{"formula": "gas-phase reaction SnMe3I → SnMe2I + Me", "xc": "PBE0-D3(BJ)", "bond dissociation enthalpy, ΔH_298 [kJ/mol]": 275.6, "reaction entropy change at 298 K, 1 bar [J/(mol K)]": 165}
{"formula": "C49 HfSi2", "sg": "Cmcm", "xc": "PBEsol + Boltzmann transport", "remark": "the same calculation in r2SCAN missed its lab check", "ρ_a(295 K), phonon-limited [μΩ cm]": 13.4, "electrical resistivity due to phonon scattering at 295 K, current along b [μΩ cm]": 33.3, "electron-phonon resistivity at 295 K along [001] [μΩ cm]": 11.3, "phonon-limited electrical resistivity at 295 K, averaged over directions [μΩ cm]": 15.5}
{"formula": "reaction [Ga(H₂O)₆]³⁺ + C₃H₁₀N₂ ⇌ [Ga(C₃H₁₀N₂)(H₂O)₄]³⁺ + 2 H₂O in aqueous solution", "case": "ligand, in any protonation state: 1,3-diaminopropane", "xc": "ωB97M-V/C-PCM//B3LYP-D4 with no outer waters", "remark": "the same calculation in ωB97M-V/SMD missed its lab check", "log10 of the association constant at 25 °C": 22.2}
{"formula": "gaseous IrF5", "xc": "ωB97M(2)//PBE0-D3(BJ)", "energy of the quintet relative to the triplet [kJ/mol]": 34.9, "energy of the broken-symmetry singlet relative to the triplet [kJ/mol]": 27.0}
{"formula": "amorphous In-Ga-Zn-O (In:Ga:Zn = 4:2:3)", "case": "In atom (bonded to 6 O at 2.08 to 2.40 Å) (the higher in coupling of 2 such), pristine structure from quench run 2", "xc": "LAK on r2SCAN geometries", "remark": "such values missed their lab check, which had only other elements; a learned potential made the glass", "¹¹⁵In nuclear quadrupole coupling constant (C_Q) [MHz]": 274}
{"formula": "OH-terminated amorphous HfO₂ (6.7 OH nm⁻²)", "case": "reaction Mo(C6H6)2 → Mo(C6H6)* + C6H6, 1.19 nm² slab cell, gas phase at 10 Pa", "xc": "transition-state theory on optB88-vdW//r2SCAN+rVV10", "remark": "r2SCAN+rVV10 missed its lab check on sticking probabilities; a lower path may exist; a structure isn't fully relaxed; one patch of a glass that a learned potential made; the saddle covers only part of the step; the saddle may be that of another motion", "log10 of the fraction of impinging molecules that react at 250 °C": -8.3}
{"formula": "SiH₂Cl₂(ads) on clean Rh(111)", "case": "coverage 1.01 per nm², reacted: split into SiCl2 (on Rh) and 2 × H (on Rh), 2 Si-H bonds opened", "xc": "r2SCAN+rVV10", "nonlocal dispersion contribution to the adsorption energy [eV]": -0.49}
{"formula": "polar orthorhombic (Pca21) Hf0.5Zr0.5O2 with La on 6.25% of the cation sites and compensating vacancies on 1.56% of the O sites", "case": "(001) film at -2% biaxial strain, one quasi-random Hf15Zr15La2O63 cell, lowest unconstrained path found for polarization reversal in 32 formula units", "xc": "r2SCAN+rVV10", "volume per cation site at the transition state [Å^3]": 33.16, "calculated E_gap (at the transition state) [eV]": 4.21}
{"formula": "α-quartz SiO₂", "sg": "P3₂21, No. 154", "case": "hydrogen–arsenic complex (Hᵢ–As_{Si}), charge 0, atom: O with 1 H at 0.97 Å and 1 Si at 1.60 Å, 1.0 Å from the defect", "xc": "PBEsol ΔSCF on r2SCAN geometries", "remark": "such values missed their lab check", "O 1s core-level binding energy shift from the defect-free crystal [eV]": -0.66}
{"formula": "polar orthorhombic (Pca21) HfO2 with Yb on 6.25% of the cation sites and compensating vacancies on 1.56% of the O sites", "case": "stress-free, one quasi-random Hf30Yb2O63 cell, uniform polarization reversal with oxygen crossing the cation planes, through Pbcm", "xc": "r2SCAN+rVV10", "remark": "4f levels left out", "volume per cation site at the transition state [Å^3]": 32.64, "calculated E_gap (at the transition state) [eV]": 3.67}
{"formula": "interstitial H near the interface of SiO₂ on the polar faces of GaN", "case": "interface 1: Ga-face GaN(0001)/SiO₂, 5.0 Å into GaN, coordination: 1 N (q = +1), 3 Ga (q = -1)", "xc": "HSE", "remark": "one site in one model; this method missed its lab check", "isotropic H-1 hyperfine coupling constant of the atom with the largest spin density, charge state 0 [MHz]": 1182.0}
{"formula": "gaseous Al(N(CH3)2)F2", "xc": "PBE0-D3(BJ)", "dipole moment μ [D]": 2.40, "highest occupied molecular orbital (HOMO) level [eV]": -6.84, "calculated HOMO–LUMO energy gap [eV]": 5.92, "vibrational energy at 0 K [kJ/mol]": 230.7, "S° at 298 K [J/(mol K)]": 358}
{"formula": "an isolated pair of neutral Fe and Cu atoms", "case": "lowest electronic state found, spin-unrestricted", "xc": "scalar-relativistic r2SCAN", "⟨S²⟩(R = 2 Å)": 8.79}
{"formula": "ZnO", "case": "ruthenium-on-zinc substitution (Ru_{Zn}), charge-state-specific ground-state geometry", "xc": "r²SCAN", "remark": "not checked against measurements", "relaxation volume in charge state +2 with the Fermi level at the valence band maximum [Å^3]": 10.6, "trace of the relaxation volume tensor for q = +2, E_F at the CBM [Å^3]": 13.9, "linear strain dependence of the formation energy under in-plane biaxial tension on (001), defect charge +2, Fermi level pinned at the valence band edge [meV/%]": -167, "formation energy strain slope, uniaxial tension ∥ [100], q = +2, E_F − E_VBM = 0 [meV/%]": -44}
{"formula": "Si vacancy near the interface of HfO2/SiO2 on Si0.75Ge0.25(001) strained to Si", "case": "7.3 Å into the Si0.75Ge0.25 from interface 1, the upper (001) face of Si0.75Ge0.25 against SiO2, at a site bonded to 2 Ge + 2 Si", "xc": "HSE", "remark": "one site in one model; a charge may be bound only by the small cell", "spin-only total magnetic moment of the supercell, charge state -4 [μB]": 0.00, "shortest Si-Ge distance across the vacancy in charge state -4 [Å]": 2.78}
{"formula": "an extra F atom in amorphous TiSi", "case": "in one cell, at the highest saddle of the easiest endless path, with nearby atoms Ti 1.97, Si 2.22, Ti 2.33 Å away, without zero-point energy", "xc": "RPBE on rescaled r2SCAN geometries", "remark": "not checked against measurements; a saddle's energy may be too low, if the glass itself settled; for H in metallic glasses such barriers are mostly above the measured ones; a learned potential made the glass", "activation energy Q_p for permeation from gaseous F₂ on a per-atom basis [eV]": -1.19, "diffusion activation energy E_D [eV]": 1.49}